Computed values

Formula  Symmetry  Theory  Result
RbFeCr2O8  Pnma  r2SCAN+U  per-atom electron population of the occupied Rb(4p) states 6.0; VBM-referenced center of mass of the occupied Rb 4p partial DOS -8.13 eV; per-atom electron population of the occupied Fe(3d) states 5.6; VBM-referenced center of mass of the occupied Fe 3d partial DOS -5.54 eV; per-atom electron population of the occupied Cr(3d) states 3.9; VBM-referenced center of mass of the occupied Cr 3d partial DOS -3.63 eV
Ra2LuNpO6  Fm-3m  r2SCAN shifted to the HSE06 gap  long-wavelength refractive index 2.01; ε_inf 4.03; refractive index n (λ = 589 nm) 2.05; Abbe's number 35; direct optical absorption onset E_onset at 1 μm⁻¹ 3.48 eV; calculated onset–gap separation (E_onset − E_gap) 0.43 eV
CuAs2Cl  R3m  r2SCAN+rVV10  mh (∥ ab) 1.8 m_0; hole effective mass along c 0.63 m_0
BaBi5  Immm  r2SCAN+rVV10  absorptive part of the interband relative permittivity at 3 eV 10; absorptive part of the interband relative permittivity at 5 eV 5.0